According to PBE0, a lanthanum atom occupying a hafnium lattice site adjacent to a lanthanum atom occupying a hafnium lattice site in ferroelectric orthorhombic HfO2 (remark: the host may rearrange around La_Hf–La_Hf(+1); the host may rearrange around La_Hf(+1)) has a binding energy (positive if they attract) (La_Hf(0) + La_Hf(+1) → La_Hf–La_Hf(+1)) of 0.54 eV. According to hybrid DFT (HSE06), a scandium atom occupying a zirconium lattice site adjacent to a carbon atom occupying an oxygen lattice site in monoclinic ZrO2 (P2_1/c, No. 14) (remark: C_O(+6) may not be converged) has a binding energy (positive if they attract) (C_O(+6) + Sc_Zr(-1) → C_O–Sc_Zr(+5)) of 1.71 eV.